Simulation summary

We ran DFT (LDA) on AgAu<sub>4</sub>Zr [F-43m, No. 216] (at the lattice parameters of ZrAgCu<sub>4</sub>) and found that its DOS near E<sub>F</sub> (about ±0.2 eV) is 0.362 states/eV per atom.
We ran DFT (LDA) on Ge<sub>2</sub>Ni<sub>2</sub>PdPt [P4mm, No. 99] and found that its DOS near E<sub>F</sub> (about ±0.2 eV) is 0.191 states/eV per atom.
We ran r2SCAN+SOC on LiGeSb [P63mc] and found that its DOS near E<sub>F</sub> (about ±0.2 eV) is 0.112 states/eV per atom.
When CdFe<sub>2</sub>PSi [I4mm, No. 107] is calculated with hybrid DFT (HSE06), the DOS near E<sub>F</sub> (about ±0.2 eV) is 0.600 states/eV per atom.
When Sc<sub>3</sub>Zn [I4/mmm, No. 139] is calculated with OFR2, the DOS near E<sub>F</sub> (about ±0.2 eV) is 1.635 states/eV per atom and the mean magnitude of the group velocity on the Fermi surface is 1.679 10⁵ m/s.
We ran DFT (LDA) on CuMg<sub>2</sub> [P6<sub>3</sub>/mmc, No. 194] and found that its DOS near E<sub>F</sub> (about ±0.2 eV) is 0.306 states/eV per atom.
When AlHg<sub>2</sub> [Cmmm, No. 65] is calculated with optB86b-vdW, the DOS near E<sub>F</sub> (about ±0.2 eV) is 0.408 states/eV per atom.
We ran DFT (LDA) on CaNPZn [P4/nmm, No. 129] and found that its DOS near E<sub>F</sub> (about ±0.2 eV) is 0.176 states/eV per atom.
When La<sub>2</sub>NiP<sub>2</sub> [I4/mmm, No. 139] (biaxially strained by -1.5% in the (100) plane) is calculated with DFT-PBEsol, the DOS near E<sub>F</sub> (about ±0.2 eV) is 0.293 states/eV per atom, the energy relative to the unstrained structure is 4.287 meV per atom and the direction-averaged in-plane stress σ<sub>ip</sub> (positive for tension) is -1.951 GPa.
When MgYAuGa [F-43m] is calculated with DFT (LDA) (remark: doubtful), the DOS near E<sub>F</sub> (about ±0.2 eV) is 0.326 states/eV per atom and the mean magnitude of the group velocity on the Fermi surface is 8.398 10⁵ m/s.
When HfSiTi [Fmmm, No. 69] is calculated with DFT (LDA), the DOS near E<sub>F</sub> (about ±0.2 eV) is 0.521 states/eV per atom.
When Cd<sub>3</sub>Ni<sub>2</sub> [P-3m1, No. 164] (at the lattice parameters of Pd<sub>2</sub>Cd<sub>3</sub>) is calculated with DFT (LDA), the DOS near E<sub>F</sub> (about ±0.2 eV) is 0.615 states/eV per atom.
When CdIr<sub>2</sub>Sn<sub>2</sub> [P-3m1, No. 164] (biaxially strained by +3% in the (0001) plane) is calculated with DFT (r2SCAN), the DOS near E<sub>F</sub> (about ±0.2 eV) is 0.478 states/eV per atom and the direction-averaged in-plane stress σ<sub>ip</sub> (positive for tension) is 5.134 GPa.
When AlC<sub>2</sub>RuZr<sub>4</sub> [P-6m2, No. 187] is calculated with HSE12s, the DOS near E<sub>F</sub> (about ±0.2 eV) is 0.520 states/eV per atom.
We ran TM on MgAuGaSe3 [Cm] and found that its DOS near E<sub>F</sub> (about ±0.2 eV) is 0.037 states/eV per atom.
We ran AM05 on CuNb<sub>2</sub> [I4/mcm, No. 140] and found that its DOS near E<sub>F</sub> (about ±0.2 eV) is 0.883 states/eV per atom.
We ran MS-B86bl on Pt<sub>2</sub>SSe<sub>5</sub>Zr [P3m1, No. 156] (+1.5% [0001] uniaxial strain) and found that its DOS near E<sub>F</sub> (about ±0.2 eV) is 0.104 states/eV per atom.
We ran DFT (r2SCAN) on ZnCo3Al2 [P4/mmm] and found that its DOS near E<sub>F</sub> (about ±0.2 eV) is 0.308 states/eV per atom, its direction-averaged ω<sub>p</sub> is 4.159 eV, its Drude plasma frequency for light polarized in the basal plane is 4.432 eV, its intraband plasma frequency ω<sub>p</sub> (E ∥ c) is 3.551 eV, its directionally averaged resistivity–mean free path product is 14.83 10⁻¹⁶ Ω m² and its in-plane ρλ product is 12.95 10⁻¹⁶ Ω m².
We ran r2SCAN+SOC on Sn2PbSi [P-6m2] (-1% uniaxial strain along [0001]) and found that its DOS near E<sub>F</sub> (about ±0.2 eV) is 0.148 states/eV per atom, its energy relative to the unstrained structure is 0.675 meV per atom and its uniaxial tensile stress (negative in compression) is -0.805 GPa.
We ran HLE17 on WReS3Se [P3m1] and found that its DOS near E<sub>F</sub> (about ±0.2 eV) is 0.645 states/eV per atom.
We ran DFT (LDA) on Ag<sub>2</sub>Ni<sub>3</sub>Y [P6/mmm, No. 191] and found that its DOS near E<sub>F</sub> (about ±0.2 eV) is 0.747 states/eV per atom.
When Au<sub>2</sub>MgYZn<sub>2</sub> [P-3m1, No. 164] is calculated with revTPSS, the DOS near E<sub>F</sub> (about ±0.2 eV) is 0.453 states/eV per atom.
When Er<sub>2</sub>O<sub>2</sub>Sb [I4/mmm, No. 139] (at the lattice parameters of La<sub>2</sub>SbO<sub>2</sub>) is calculated with hybrid DFT (HSE06), the DOS near E<sub>F</sub> (about ±0.2 eV) is 0.125 states/eV per atom, the spin polarization near the Fermi level is -0.30 % and the maximum atom-resolved spin moment is 2.975 μ_B.
We ran AM05 on PdCu3 [Pmm2] and found that its DOS near E<sub>F</sub> (about ±0.2 eV) is 0.324 states/eV per atom and its mean magnitude of the group velocity on the Fermi surface is 7.067 10⁵ m/s.